DFT results

We ran MN15-L on Al<sub>2</sub>PdIr<sub>2</sub>FeTi<sub>2</sub> [P-4m2, no. 115] ((001) biaxial strain, ε = +2%) and found that its electronic DOS in a window of about ±0.2 eV centered on the Fermi energy is 0.561 states/eV per atom, its spin polarization near the Fermi level is -14.48 % and its max. atomic spin moment m<sub>s</sub> is 2.473 μ_B.